Simulation summary

Q: What does DFT-PBE give for Si2CGe in P3m1 (-2.25% uniaxial strain along [0001], other dimensions held)?
A: The mean distance to the nearest neighbour is 2.049 Å, the shortest distance from Si to its first shell of neighbours is 1.879 Å and the longest distance from Si to its first shell of neighbours is 2.328 Å.

Q: What does DFT-PBE give for galena (lead sulfide) in Fm3̄m (+4.5% [110] uniaxial strain, lateral dimensions fixed)?
A: The mean distance to the nearest neighbour is 3.004 Å, the shortest distance from Pb to its first shell of neighbours is 3.004 Å and the longest distance from Pb to its first shell of neighbours is 3.072 Å.

Q: What does DFT-PBE give for rhombohedral MgPb in R3̄m (in the InPb lattice)?
A: The mean distance to the nearest neighbour is 3.473 Å and the mean distance from the Mg site to its 12 nearest neighbours is 3.487 Å.

Q: What does DFT-PBE give for Zn2ZrTiO6 in R3 (on the lattice of Ni2ZrTiO6)?
A: The mean distance to the nearest neighbour is 1.964 Å and the mean distance from the Zn site to its 6 nearest neighbours is 2.136 Å.

Task: estimate the DFT-PBEsol result for orthorhombic NiCoPt₂ in Cmmm ((010) biaxial strain, ε∥ = +2%, ε⊥ = 0).
Answer: mean distance to the nearest neighbour 2.641 Å, shortest distance from Ni to its first shell of neighbours 2.641 Å and longest distance from Ni to its first shell of neighbours 2.726 Å

Q: What does DFT-PBE give for orthorhombic W₂MoSi₆ in C222 ((100) biaxial strain, ε∥ = +2.4%, ε⊥ = 0)?
A: The mean distance to the nearest neighbour is 2.624 Å, the shortest distance from Mo to its first shell of neighbours is 2.631 Å and the longest distance from Mo to its first shell of neighbours is 2.765 Å.

Task: estimate the PBE+D3(BJ) result for PbGeAs2 in R3m (on the lattice of PbSnAs2).
Answer: mean distance to the nearest neighbour 2.571 Å and mean distance from the Ge site to its 4 nearest neighbours 2.575 Å

Q: What does DFT-PBE give for hexagonal H₄NF in P6₃mc (shear strain of +6.75% between the [11̄00] and [0001] directions)?
A: The mean distance to the nearest neighbour is 1.151 Å, the shortest distance from F to its first shell of neighbours is 1.651 Å and the longest distance from F to its first shell of neighbours is 1.686 Å.

Task: estimate the DFT-PBEsol result for tetragonal Fe₅Co₂Ni₃ in P4/mmm (shear strain of +2.25% between the [001] and [110] directions).
Answer: mean distance to the nearest neighbour 2.448 Å, shortest distance from Co to its first shell of neighbours 2.434 Å and longest distance from Co to its first shell of neighbours 2.523 Å

Task: estimate the DFT-PBEsol result for Cd2SSe in P3m1 (-4.5% biaxial strain in the (0001) plane, other dimensions held).
Answer: mean distance to the nearest neighbour 2.472 Å, shortest distance from Cd to its first shell of neighbours 2.443 Å and longest distance from Cd to its first shell of neighbours 2.552 Å

Q: What does DFT-PBEsol give for triclinic SrV₂P₄O₁₄ in P1̄ (+1.5% [010] uniaxial strain, lateral dimensions fixed)?
A: The mean distance to the nearest neighbour is 1.619 Å, the shortest distance from V to its first shell of neighbours is 1.935 Å and the longest distance from V to its first shell of neighbours is 2.093 Å.

Q: What does DFT-PBEsol give for Cs2HgSe in Fm-3m (on the lattice of Cs2HgTe)?
A: The mean distance to the nearest neighbour is 3.811 Å and the mean distance from the Se site to its 8 nearest neighbours is 3.811 Å.

Q: What does DFT (r2SCAN) give for trigonal InScO₃ in P3m1 ((112̄0) biaxial strain, ε∥ = +2.4%, ε⊥ = 0)?
A: The mean distance to the nearest neighbour is 2.140 Å, the shortest distance from O to its first shell of neighbours is 2.011 Å and the longest distance from O to its first shell of neighbours is 2.970 Å.

Task: estimate the PBE+D3(BJ) result for trigonal Hf₃TiS₃Se₅ in P3m1 (in the Hf₃ZrS₃Se₅ lattice).
Answer: mean distance to the nearest neighbour 2.589 Å and mean distance from the Ti site to its 6 nearest neighbours 2.588 Å

Q: What does DFT-PBEsol give for monoclinic IrPtNi₆Si₈ in Pm ((001) biaxial strain, ε∥ = +2.4%, ε⊥ = 0)?
A: The mean distance to the nearest neighbour is 2.322 Å, the shortest distance from Pt to its first shell of neighbours is 2.385 Å and the longest distance from Pt to its first shell of neighbours is 2.808 Å.

Q: What does DFT-PBE give for tetragonal NaAgO in P4̄2m (in the InAgO lattice)?
A: The mean distance to the nearest neighbour is 2.154 Å and the mean distance from the Na site to its 2 nearest neighbours is 2.257 Å.

Q: What does DFT-PBEsol give for Ru4Mo3 in R-3m (on the lattice of Ru4Co3)?
A: The mean distance to the nearest neighbour is 2.557 Å and the mean distance from the Mo site to its 12 nearest neighbours is 2.582 Å.

Task: estimate the r2SCAN+D3(BJ) result for rhombohedral CdCl₂ (cadmium chloride) in R3̄m (shear strain of +4.5% between the [11̄00] and [0001] directions).
Answer: mean distance to the nearest neighbour 2.635 Å, shortest distance from Cd to its first shell of neighbours 2.635 Å and longest distance from Cd to its first shell of neighbours 2.645 Å

Q: What does DFT (r2SCAN) give for trigonal W₃Mo₅N₈ in P3m1 (+2.4% [0001] uniaxial strain, lateral dimensions fixed)?
A: The mean distance to the nearest neighbour is 2.170 Å, the shortest distance from N to its first shell of neighbours is 2.135 Å and the longest distance from N to its first shell of neighbours is 2.304 Å.

Q: What does DFT-PBE give for cubic MgFe₂O₄ (magnesium ferrite) in Fd3̄m (in the MnFe₂O₄ lattice)?
A: The mean distance to the nearest neighbour is 1.987 Å and the mean distance from the Mg site to its 4 nearest neighbours is 1.968 Å.

Q: What does PBE+D3(BJ) give for trigonal In₃GaSe₃S in P3m1 ((0001) biaxial strain, ε∥ = +1.5%, ε⊥ = 0)?
A: The mean distance to the nearest neighbour is 2.602 Å, the shortest distance from S to its first shell of neighbours is 2.560 Å and the longest distance from S to its first shell of neighbours is 2.560 Å.

Q: What does DFT-PBEsol give for a sheet of ReSeTe?
A: The mean distance to the nearest neighbour is 2.559 Å, the height between the outermost atoms is 3.193 Å, the lattice constant a is 3.518 Å and the mean distance from the Re site to its 6 nearest neighbours is 2.585 Å.

Task: estimate the DFT-PBEsol result for tetragonal MoZrCN in P4/mmm (in the HfZrCN lattice).
Answer: mean distance to the nearest neighbour 2.290 Å and mean distance from the Mo site to its 6 nearest neighbours 2.290 Å

Q: What does DFT-PBEsol give for rhombohedral GaAl₃O₆ in R3 (+4.5% [0001] uniaxial strain, lateral dimensions fixed)?
A: The mean distance to the nearest neighbour is 1.896 Å, the shortest distance from O to its first shell of neighbours is 1.890 Å and the longest distance from O to its first shell of neighbours is 2.127 Å.